DFT results

At the hybrid DFT (HSE06) level, the H<sub>i</sub> defect in Cu<sub>2</sub>Al<sub>2</sub>Se<sub>3</sub>S in C2, monoclinic shows a (1+/1-) transition level above the valence band of 0.95 eV and a (1+/1-) transition level below the conduction band of 1.51 eV.